Simulation summary

Calculations on fluorine at the (11-23)[1-100] symmetric tilt grain boundary in hcp ruthenium (0.83 nm² per solute atom) with RPBE (remark: only its sign in r2SCAN was checked against measurements) yield a Rice-Wang change in the work of separation per solute atom (negative if embrittling) (solute at its most stable site on either fracture surface) of -3.62 eV. Calculations on a defect pair of substitutional scandium on the hafnium site and substitutional carbon on the oxygen site (Sc_Hf–C_O) in monoclinic hafnium oxide (charge +2, spin 1/2, on the O site with 3 Hf at a mean 2.08 Å, about C1 symmetry, nucleus: Sc with 6 O at 2.04 to 2.24 Å and 1 C at 2.65 Å, part of the defect, 2.65 Å from the atom with the most spin) with hybrid DFT (HSE06) (remark: transition-metal guests' couplings missed their lab check) yield a principal ⁴⁵Sc hyperfine value (smallest in size) of -2.68 MHz, a principal ⁴⁵Sc hyperfine value (middle in size) of -3.18 MHz, a principal ⁴⁵Sc hyperfine value (largest in size) of -4.89 MHz and a core-polarization part of the isotropic ⁴⁵Sc hyperfine coupling of -0.32 MHz. With hybrid DFT (HSE06), we obtain for a defect pair of substitutional magnesium on the indium site and substitutional aluminum on the indium site (Mg_In–Al_In) in c-indium oxide (charge 0, spin 1/2, on the In site with 6 O at a mean 2.18 Å and the In site with 6 O at a mean 2.19 Å, about C1 symmetry, nucleus: O with 1 Al at 1.93 Å, 2 In at 2.25 to 2.26 Å and 1 Mg at 2.28 Å, 2.54 Å from the atom with the most spin) (remark: a lower, rearranged state exists) a net p spin on the atom (in its PAW sphere) of 0.126 electrons. Calculations on an O atom (bonded to 3 In and 1 Zn; 3.92 Å from the defect) at interstitial H (charge -1; as H on metal; nearest metals In at 1.8 Å, In at 1.9 Å, Zn at 2.6 Å, In at 3.2 Å and Zn at 3.5 Å) in amorphous In-Zn oxide (In:Zn = 2:1) with HSE06 on r2SCAN geometries (remark: such values missed their lab check; a learned potential made the glass; usually not the lowest form at this charge) yield a quadrupole coupling C_Q of ¹⁷O of -2.58 MHz. Calculations on an ordered monolayer of the phosphonic acid C6H7O3P (R-PO(OH)2 → RPO3* + H2, R = phenyl) on bare Ni(111) (3.85 molecules per nm², 2 per cell) with r2SCAN+rVV10 on rev-vdW-DF2 geometries (remark: not checked against measurements; uncertain by about 0.2 μB) yield a change in the ferromagnetic slab's spin moment on coating of 0.2 μB per molecule. Calculations on Sc at the Σ19 (116)[1-10] symmetric tilt grain boundary in bcc Mo (interstitial, 1.63 solute atoms per nm²) with PBEsol + Landauer transport (remark: the same calculation in r2SCAN missed its lab check on pure metals' clean boundaries; may not be converged) yield a specific resistance added to the clean boundary's of 0.041 fΩ m², a specific resistance of 0.861 fΩ m², a mean electron reflection probability of 52.2 % and a Landauer conductance per area of 0.6069 ×10¹⁵ S/m². Calculations on a defect pair of substitutional nitrogen on the carbon site and substitutional chlorine on the carbon site (N_C–Cl_C) in 4H-silicon carbide (4H polytype, charge +1, spin 1/2, on the hexagonal site of C and the hexagonal site of C, about C1 symmetry, nucleus: C with 4 Si at 1.87 to 1.89 Å, 4.36 Å from the atom with the most spin) with hybrid DFT (HSE06) yield an isotropic ¹³C hyperfine coupling a of 20.9 MHz, an axial ¹³C hyperfine coupling b (A∥ = a + 2b) of 1.22 MHz, a net spin on the atom (in its Voronoi cell) of 0.013 electrons, a net s spin on the atom (in its PAW sphere) of 0.003 electrons and a net p spin on the atom (in its PAW sphere) of 0.006 electrons. Calculations on SiH4 on Si-terminated TaSi2(10-12) with 7.9 preadsorbed CH3O per nm² (1.53 nm² surface supercell) with r2SCAN+rVV10//rev-vdW-DF2 (remark: the same calculation in rev-vdW-DF2 missed its lab check on clean surfaces; the surface itself rearranges; the layer rearranges into a lower form than its reference; an adsorbed state may be short-lived; it may split as it lands; the layer has a lower arrangement that the search missed; the search may have missed a lower arrangement of the layer; may include a further rebuilding of the surface; the clean surface was searched harder than the layer; it binds differently on the clean surface) yield a change in adsorption energy from the clean surface (positive if weaker) of 0.71 eV. With harmonic transition-state theory on rev-vdW-DF2, we obtain for ZrI4* → ZrI3* + I* on the Al-terminated D0₂₃ ZrAl3(110) surface (remark: this method missed its lab check on barriers) a log10 of the forward rate constant in s⁻¹ (200 °C) of 6.8, a log10 of the forward rate constant in s⁻¹ (300 °C) of 7.9, a log10 of the forward rate constant in s⁻¹ (400 °C) of 8.6, a log10 of the backward rate constant in s⁻¹ (300 °C, per site at unit coverages) of 7.8 and a log10 of the reaction probability per collision from the gas (300 °C) of 0.0. With LAK with a full core hole on r2SCAN geometries, we obtain for an O atom (neighbours Ga at 1.76 Å (which has 4 O), Ga at 1.77 Å (4 O); 3.58 Å from the defect) at an O vacancy (charge +2; the missing O was bonded to 3 Ga and 1 Zn; nearest metals Ga at 2.4 Å, Ga at 2.4 Å, Ga at 2.5 Å, Zn at 2.7 Å and Zn at 3.0 Å) in amorphous Ga-Zn oxide (Ga:Zn = 2:1) (1 eV broadening, energy scale calibrated to ZnO's measured peak) (remark: not checked against measurements; a learned potential made the glass; includes a lasting rearrangement of the glass) a peak cross-section of the O K-edge absorption (1st of 4 peaks) of 0.93 Mb, a peak cross-section of the O K-edge absorption (2nd of 4 peaks) of 0.80 Mb, a peak cross-section of the O K-edge absorption (3rd of 4 peaks) of 0.81 Mb and a peak cross-section of the O K-edge absorption (4th of 4 peaks) of 0.44 Mb. With DFT (r2SCAN), we obtain for substitutional nitrogen on the oxygen site (N_O) in rock-salt magnesium oxide (charge +4, Cs symmetry, local vibrational mode: the highest of 4) (remark: its lab check passed, but had no case like this) an isotope shift of the harmonic wavenumber (¹⁵N in place of ¹⁴N at the defect's N) of -18.7 cm-1. Calculations on a Ga atom (in C4H10Ga; bonded to 2 C, and to 2 O of the surface) of reacted GaEt3 (split into C4H10Ga (on O) and C2H5 (on Ga)) on pristine β-Ga2O3(010) (0.73 nm⁻² coverage) with r2SCAN+rVV10 (remark: the surface is metastable, as it has a lower form; other products may be lower) yield a shortest bond length Ga-C of 1.96 Å, a longest bond length Ga-C of 1.98 Å, a shortest bond length Ga-O (to the surface) of 1.92 Å, a longest bond length Ga-O (to the surface) of 1.98 Å and a height above the adsorbate-free surface's top heavy atom of 1.5 Å.